PET-OMat-S+D3(BJ) (machine-learned potential) predicts that Cd4Hg2STe5 (No. 156) (remark: without LO-TO splitting) has a top zone-centre optical mode of 260 1/cm. r2SCAN predicts that NbNiPt (C2/c) (+4.5% biaxial strain in the (001) plane) (remark: without LO-TO splitting) has a top zone-centre optical mode of 263 1/cm. PBEsol predicts that Ta3InB (Pm-3m) (remark: without LO-TO splitting) has a top zone-centre optical mode of 715 1/cm. SevenNet-l3i5 (machine-learned potential) predicts that CaMn2As2 (No. 164) (biaxial ε_∥ = +2%, (0001) plane) (remark: not the ground state; without LO-TO splitting) has a top zone-centre optical mode of 237 1/cm. PET-OMAD-S (machine-learned potential) predicts that YRh2Sn (No. 139) (under +4.5% shear between [110] and [001]) (remark: without LO-TO splitting) has a top zone-centre optical mode of 210 1/cm. SevenNet-l3i5 (machine-learned potential) gives Cu5Si (pentacopper silicide) (No. 189) (remark: without LO-TO splitting) a top zone-centre optical mode of 285 1/cm. HSE06 predicts that CrTiWN3 (P3m1) (remark: without LO-TO splitting) has a top zone-centre optical mode of 674 1/cm. MACE-MPA-0 (machine-learned potential) predicts that TiRhCu (C2/c) (+4.5% biaxial strain in the (010) plane, other dimensions held) (remark: without LO-TO splitting) has a top zone-centre optical mode of 214 1/cm. PBEsol predicts that K2NiF4-type rubidium tetrafluorozincate (No. 139) (remark: without LO-TO splitting) has a top zone-centre optical mode of 360 1/cm. PBEsol predicts that In3Sn2 (No. 164) (remark: without LO-TO splitting) has a top zone-centre optical mode of 118 1/cm. r2SCAN predicts that Ta2O5 (Pmmn) (+1.5% uniaxial strain along [010]) (remark: without LO-TO splitting) has a top zone-centre optical mode of 982 1/cm. spline MEAM (force field) gives omega-phase titanium (+2.4% uniaxial deformation along [1-100]) (remark: without LO-TO splitting) a top zone-centre optical mode of 217 1/cm. PBEsol gives CaMo2O5 (No. 11) (biaxial ε_∥ = +3%, (100) plane) (remark: doubtful: it relaxed to a cell whose proportions differ from the given one's by over 8%; without LO-TO splitting) a top zone-centre optical mode of 820 1/cm. SevenNet-l3i5 (machine-learned potential) gives CaY2Te3 (No. 164) (remark: without LO-TO splitting) a top zone-centre optical mode of 144 1/cm. SevenNet-l3i5 (machine-learned potential) predicts that CsVS2 (C2/c) (-2% uniaxial strain along [010]) (remark: without LO-TO splitting) has a top zone-centre optical mode of 451 1/cm. PBEsol gives CaLiBi (No. 139) (constrained to the CaMgBi lattice) (remark: without LO-TO splitting) a top zone-centre optical mode of 285 1/cm. PET-OMat-S+D3(BJ) (machine-learned potential) predicts that BiPSe3 (No. 160) (under 3 GPa) (remark: without LO-TO splitting) has a top zone-centre optical mode of 317 1/cm. r²SCAN+D3(BJ) gives Sn3S4Se2 (C2/m) (-3% uniaxial strain along [010]) (remark: without LO-TO splitting) a top zone-centre optical mode of 336 1/cm. PBEsol predicts that full-Heusler TiFe2Sn (under +5.4% shear between [001] and [110]) (remark: without LO-TO splitting) has a top zone-centre optical mode of 283 1/cm. HSE06+D3 predicts that C2BrNO (No. 2) (under 3 GPa) (remark: without LO-TO splitting) has a top zone-centre optical mode of 2392 1/cm. r2SCAN predicts that SrZnCdF6 (P312) (+1% biaxial strain in the (0001) plane) (remark: without LO-TO splitting) has a top zone-centre optical mode of 427 1/cm. PBEsol gives Sr2Mg2SiGe (P4mm) (-0.75% uniaxial strain along [110]) (remark: without LO-TO splitting) a top zone-centre optical mode of 290 1/cm. PBEsol predicts that RbLiTeBr6 (No. 149) (constrained to the RbLiTeCl6 lattice) (remark: without LO-TO splitting) has a top zone-centre optical mode of 325 1/cm. MACE-MPA-0 (machine-learned potential) predicts that InBiS4 (No. 13) (remark: without LO-TO splitting) has a top zone-centre optical mode of 453 1/cm.